A neutral Te vacancy defect (v_Te) (site 1 of 9) in BiSb5Te9 (P3m1) (45-atom cell) was studied in rev-vdW-DF2, where its calculated HOMO-LUMO gap equals 0.139 eV.
Within LDA, Ga3AlPAs3 (Pc) (remark: doubtful: the k-points may have missed a band edge, or a crossing of bands) is found to have a calculated HOMO-LUMO gap of 0.036 eV.
Within GGA-PBEsol, As substituting for Se (3-fold site) in KCuZrSe3 (Cmcm) (1 in 18) is found to have a calculated HOMO-LUMO gap of 0.000 eV.
A Sn-on-Mo substitution (Sn_Mo) in 2H-MoSe2 (1 in 8) was studied in rVV10 (remark: doubtful: the moment doesn't fit the electron count, so bands are partly filled on this k-mesh), where its calculated HOMO-LUMO gap equals 0.000 eV.